Crystal  Symmetry  Case  Functional  Result
Hf2CoAl8  P4/mmm  neutral Al vacancy (site 1 of 3), 33-atom cell  DFT-r2SCAN  density of states within about 0.4 eV of the Fermi level 0.325 states/eV per atom
PbSn4S5 (lead tin sulfide)  I4  -  AM05  mean electron effective mass 0.19 electron masses